glassy Hf₂Si₂O₅N₂, reaction Si-O + HBr → Si-Br + H-O of one molecule with one Si-O bond, a single typical 1.67 Å bond between the attacked Si (bound to 2 O, 2 N) and the leaving O (bound to 2 Si, bond angle 129°) | r2SCAN+rVV10 (remark: barely checked against measurements; a learned potential made the glass; other bonds change too; probably about 0.2 eV too low, to judge by coupled cluster on molecules; the search is unsure in glasses with a metal; the highest of 2 saddles; includes the molecule's move from another atom, where it may react more easily) | activation energy Ea from the lowest-energy pre-reaction state at the bond: 0.12 eV